Simulation summary

crystal, case, functional, remark, result
O diffusion along the coincidence interface of Rh(111) with TiN(001), "matched at 16:11 surface cells, rotated by 4.3°, TiN strained by 2.4% and -0.8%", DFT (PBEsol), the same calculation in r2SCAN missed its lab check; an idealized interface, O interstitial migration barrier along [-101] 1.46 eV; O interstitial migration barrier along [1-21] 1.46 eV
bulk diffusion of oxygen in bcc niobium, -, DFT (r2SCAN), this method missed its lab check, activation energy for interstitial O migration 1.10 eV
intergranular diffusion of oxygen along the Σ3(111)[1-10] symmetrical tilt boundary of bcc tantalum, -, DFT (PBEsol), the same calculation in r2SCAN missed its lab check, O interstitial migration barrier along [1-10] 1.81 eV; O interstitial migration barrier along [11-2] 1.81 eV